Task: estimate the PBE+D3(BJ) result for HgSnSe3 in P3m1.
Answer: volume 25.2 Å³/atom

Q: What does DFT-PBE give for In3PAsSb in Imm2 (remark: doubtful)?
A: The shear modulus (Hill average) is 23.01 GPa, the Young's modulus (Hill average) is 59.29 GPa, the Poisson's ratio (Hill average) is 0.288, the Vickers hardness (empirical estimate) is 3.474 GPa, the longitudinal speed of sound in a polycrystal is 3.873 km/s and the transverse speed of sound in a polycrystal is 2.112 km/s.